compound  space group  system  expt.  theory  formation energy per atom [eV atom⁻¹]
YLuH2ClI3  No. 156  SL with (m, n) = (2, 2)  -  r2SCAN+D3(BJ)  -1.65
RbKH2S2O6  P1  1 + 1 superlattice  -  r2SCAN  -1.54
Sr2MgZnP2F2  No. 115  SL with (m, n) = (1, 1)  -  HSE06  -2.11
ScInTe2  P-6m2  4 + 4 superlattice  -  PET-OMat-S (machine-learned potential)  -0.76
GdTaO4  No. 13  -  -  MACE-MPA-0 (machine-learned potential)  -3.41
NaLiTa2O6  No. 146  SL with (m, n) = (1, 1)  -  HSE06  -2.75
In8TeSeS2  No. 25  SL with (m, n) = (2, 2)  -  HSE06  -0.28
TaSi2  No. 62  -  TaSi2 (hexagonal, P6222): formation enthalpy = -119.3 kJ/mol  PET-OMat-S (machine-learned potential)  -0.39